First-principles data

At the DFT (LDA) level, CsI3Rb2 (P-3m1, No. 164) shows a reciprocal of the direction-averaged inverse hole effective mass of 0.893 m0, a G_VRH of 5.87 GPa, an E_VRH of 15.67 GPa, a single-crystal elastic constant C11 of 23.94 GPa and a single-crystal elastic constant C12 of 8.81 GPa.

According to DFT-PBEsol, Li2SiO3 (Cc) (remark: doubtful) has a reciprocal of the direction-averaged inverse hole effective mass of 6.756 m0.

According to r2SCAN+rVV10+SOC, BrClI4Rb2Zr (I4mm, No. 107) has a reciprocal of the direction-averaged inverse hole effective mass of 0.823 m0.

At the DFT-r2SCAN level, Be2Mg2SeTe3 (R3m, No. 160) shows a reciprocal of the direction-averaged inverse hole effective mass of 0.468 m0.

According to DFT-r2SCAN, Cu2HgS4Si (I-42m, No. 121) has a reciprocal of the direction-averaged inverse hole effective mass of 0.462 m0.

According to HLE17, AcAgOSe (P4/nmm, No. 129) has a reciprocal of the direction-averaged inverse hole effective mass of 0.606 m0.

According to r2SCAN+D3(BJ)-ATM, CdO4Zn3 (R3m, No. 160) has a reciprocal of the direction-averaged inverse hole effective mass of 0.425 m0.

According to DFT-r2SCAN, Br5K2STa (I4mm, No. 107) (remark: doubtful) has a reciprocal of the direction-averaged inverse hole effective mass of 1.216 m0.

According to DFT-PBEsol, GeLiP (P3m1, No. 156) has a reciprocal of the direction-averaged inverse hole effective mass of 0.501 m0, a G_VRH of 24.39 GPa, an E_VRH of 61.18 GPa, a single-crystal elastic constant C11 of 120.3 GPa and a single-crystal elastic constant C12 of 28.03 GPa.

According to r2SCAN+D3(BJ), MgO8S2Sr (R-3, No. 148) (remark: doubtful) has a reciprocal of the direction-averaged inverse hole effective mass of 3.194 m0.

At the DFT-r2SCAN level, GaOPS3 (P1, No. 1) (remark: doubtful) shows a reciprocal of the direction-averaged inverse hole effective mass of 1.524 m0.

At the r2SCAN+D3(BJ) level, AgBaScSe3 (Cmcm, No. 63) shows a reciprocal of the direction-averaged inverse hole effective mass of 0.438 m0.

According to r2SCAN+D3(BJ), BiGeSe3 (P-31m, No. 162) has a reciprocal of the direction-averaged inverse hole effective mass of 0.416 m0 and a highest Γ-point phonon frequency of the simulation cell of 323.8 1/cm.

At the DFT-HSE06 level, AuCuInGaTe3Se (P1) shows a reciprocal of the direction-averaged inverse hole effective mass of 0.162 m0 and an alloy formation enthalpy from the I-4 parent compounds AuCuInGaTe4 and AuCuInGaSe4 of 8.621 meV atom⁻¹.

At the optPBE-vdW level, BrGa2I (C2/m, No. 12) (remark: doubtful: the gap is so narrow that the bands may be inverted) shows a reciprocal of the direction-averaged inverse hole effective mass of 0.100 m0.

At the DFT-r2SCAN level, AsGaHNa (P3m1, No. 156) (remark: doubtful: two programs disagree under PBEsol) shows a reciprocal of the direction-averaged inverse hole effective mass of 0.197 m0.